Formula & Space group & Case & Method & Result \\
\hline
BeGaNS & R3m & - & HSE06 hybrid DFT & smallest vertical energy difference, up to 5 eV, between the electron band and the next band near the conduction band edge in HSE06 1.29 eV \\
CdZn$_{2}$BeTe$_{4}$ & No. 115 & carriers: both & HSE06 hybrid DFT & smallest vertical energy difference, up to 5 eV, between the electron band and the next band near the conduction band edge in HSE06 0.23 eV; minimum effective mass of holes over all directions at the HSE06 level 0.36 mₑ; HSE06 hole effective mass along the heaviest direction 0.58 mₑ; assured DOS mass m$_{d}$* for holes from HSE06 0.35 mₑ; p-type Fermi surface complexity factor calculated with the HSE06 hybrid functional 0.8; assured valence-band Fermi surface complexity factor N$_{v}$*K* from HSE06 0.8 \\
SiTeSe & No. 14 & carriers: electrons & HSE06 hybrid DFT & smallest vertical energy difference, up to 5 eV, between the electron band and the next band near the conduction band edge in HSE06 0.00 eV; HSE06-calculated limited DOS effective mass of electrons 1.73 mₑ \\
rocksalt CaTe & - & - & HSE06 hybrid DFT & smallest vertical energy difference, up to 5 eV, between the electron band and the next band near the conduction band edge in HSE06 1.84 eV \\
Cd$_{5}$Te$_{4}$S & No. 160 & carriers: both & HSE06 hybrid DFT & smallest vertical energy difference, up to 5 eV, between the electron band and the next band near the conduction band edge in HSE06 1.08 eV; minimum effective mass of holes over all directions at the HSE06 level 0.24 mₑ; HSE06 hole effective mass along the heaviest direction 24.96 mₑ; assured DOS mass m$_{d}$* for holes from HSE06 0.50 mₑ; p-type Fermi surface complexity factor calculated with the HSE06 hybrid functional 1.7; assured valence-band Fermi surface complexity factor N$_{v}$*K* from HSE06 1.7 \\
NaLiCa$_{4}$Sb$_{2}$O$_{2}$ & No. 139 & carriers: both & HSE06 hybrid DFT & smallest vertical energy difference, up to 5 eV, between the electron band and the next band near the conduction band edge in HSE06 1.29 eV; minimum effective mass of holes over all directions at the HSE06 level 0.08 mₑ; HSE06 hole effective mass along the heaviest direction 0.57 mₑ; assured DOS mass m$_{d}$* for holes from HSE06 0.28 mₑ; p-type Fermi surface complexity factor calculated with the HSE06 hybrid functional 1.7; assured valence-band Fermi surface complexity factor N$_{v}$*K* from HSE06 1.7 \\
Sb2SeS2 & Pnma & carriers: electrons & HSE06 hybrid DFT & smallest vertical energy difference, up to 5 eV, between the electron band and the next band near the conduction band edge in HSE06 0.00 eV; HSE06-calculated limited DOS effective mass of electrons 0.94 mₑ \\
HgGaF$_{5}$ & No. 15 & carriers: electrons & HSE06 hybrid DFT & smallest vertical energy difference, up to 5 eV, between the electron band and the next band near the conduction band edge in HSE06 2.45 eV \\
stannite Ag$_{2}$ZnSnS$_{4}$ & - & - & HSE06 hybrid DFT & smallest vertical energy difference, up to 5 eV, between the electron band and the next band near the conduction band edge in HSE06 2.07 eV; HSE06-calculated limited DOS effective mass of electrons 0.19 mₑ \\
chalcopyrite ZnSiP$_{2}$ & - & - & HSE06 hybrid DFT & smallest vertical energy difference, up to 5 eV, between the electron band and the next band near the conduction band edge in HSE06 0.53 eV \\
In$_{5}$As$_{3}$Se$_{3}$ & No. 25 & - & HSE06 hybrid DFT & smallest vertical energy difference, up to 5 eV, between the electron band and the next band near the conduction band edge in HSE06 1.49 eV; HSE06-calculated limited DOS effective mass of electrons 0.09 mₑ \\
Bi$_{2}$TiO$_{5}$ & No. 36 & carriers: electrons & HSE06 hybrid DFT & smallest vertical energy difference, up to 5 eV, between the electron band and the next band near the conduction band edge in HSE06 0.63 eV \\
GaAlGe2Si4Te2 & R3m & - & HSE06 hybrid DFT & smallest vertical energy difference, up to 5 eV, between the electron band and the next band near the conduction band edge in HSE06 0.09 eV \\
Sb$_{2}$TeS$_{2}$ & No. 62 & carriers: electrons & HSE06 hybrid DFT & smallest vertical energy difference, up to 5 eV, between the electron band and the next band near the conduction band edge in HSE06 0.05 eV; HSE06-calculated limited DOS effective mass of electrons 0.83 mₑ \\
SiP & No. 194 & - & HSE06 hybrid DFT & smallest vertical energy difference, up to 5 eV, between the electron band and the next band near the conduction band edge in HSE06 0.00 eV; HSE06-calculated limited DOS effective mass of electrons 1.12 mₑ \\
ZnSi$_{3}$P$_{2}$ & No. 119 & - & HSE06 hybrid DFT & smallest vertical energy difference, up to 5 eV, between the electron band and the next band near the conduction band edge in HSE06 0.80 eV \\